{"compound": "BaIn₂P₂", "space_group": "R3̄m", "method": "hybrid DFT (HSE06)", "remark": "doubtful: it includes the strain energy of another functional's geometry", "ΔHf [eV per atom]": -0.70}
{"compound": "Mg₂O₄Si", "space_group": "I4̄2d", "method": "SevenNet-0 (machine-learned potential)", "ΔHf [eV per atom]": -2.81, "experiment": "Mg2O4Si (forsterite, Pnma): formation enthalpy -2173 kJ/mol (298.15 K)"}
{"compound": "AlLuO₈Ta₂", "space_group": "Imm2", "method": "MS2", "remark": "doubtful: it includes the strain energy of another functional's geometry", "ΔHf [eV per atom]": -2.99}
{"compound": "Ba₂BiK₂Sb", "space_group": "P4̄m2", "method": "DFT (r2SCAN)", "ΔHf [eV per atom]": -0.93}